Crystal, Space group, Case, Theory, Result
ZrMoS4, Pm, -1.5% biaxial strain in the (001) plane, r²SCAN+D3(BJ), distance from Mo to its farthest first-shell neighbor 2.448 angstrom; lattice strain Δd/d0 of the (001) planes 0.862 %
Pt2SeS, Fmmm, -0.75% uniaxial strain along [100], PET-OMAD-S (machine-learned potential), strain-induced change in total energy 0.378 meV/atom; uniaxial tensile stress (negative in compression) -0.827 GPa